Task: estimate the DFT (PBEsol) result for Zn3TeS2 in #24 (+3% biaxial strain in (001), no Poisson relaxation).
Answer: calculated band gap 0.7 eV

Task: estimate the DSH result for TiGeSi2O8 in #71 ((001) plane strained biaxially by -1.6%).
Answer: calculated band gap 5.0 eV

Task: estimate the HISS result for Ba4NiPt in P2/m.
Answer: calculated band gap 0.0 eV

Q: What does hybrid DFT (HSE06) give for ordered Cs0.5Rb0.5LaO2 in #187 ((0001) plane strained biaxially by -1.5%)?
A: The calculated band gap is 4.4 eV.

Q: What does hybrid DFT (HSE06) give for Na4Br3F in #221?
A: The calculated band gap is 5.7 eV.

Q: What does RS-DDH give for ordered Rb2S0.5Se0.5 in #166 (with the lattice vectors of Cs4SSe)?
A: The calculated band gap is 3.4 eV.

Q: What does DFT-LDA give for VPtGa in #216?
A: The calculated band gap is 0.2 eV.

In experiments on unstrained Cu2ZnSiS4 (wurtz-stannite, Pmn21), the band gap is 3.1 eV (indirect, E parallel to c, extrapolated to 0 K).
Q: What does DD-RSH-CAM give for wurtzite-kesterite copper zinc silicon sulfide (under uniaxial strain of +2% in the [100] direction)?
A: The calculated band gap is 3.6 eV.

Q: What does DFT (r2SCAN) give for magnesium sulfide (MgS) in #136?
A: The calculated band gap is 4.1 eV.

Task: estimate the hybrid DFT (HSE06) result for pyroxene-type BiGaO3 (under uniaxial strain of -1.2% in the [001] direction).
Answer: calculated band gap 3.1 eV

Q: What does HSEsol give for Hf2SnPtS8 in #156?
A: The calculated band gap is 1.4 eV.

Q: What does DFT-LDA give for Ru2CuAl3 in #65?
A: The calculated band gap is 0.0 eV.